DFT results

We ran RPBE//rev-vdW-DF2 on dissociation of adsorbed SiCl2F2 into SiCl2F* and F* on Si-terminated C54 TiSi2(111) (remark: DFT didn't follow the whole path; the reactant is unbound in this method, so this means little) and found that its activation barrier relative to the adsorbed reactant is 0.96 eV.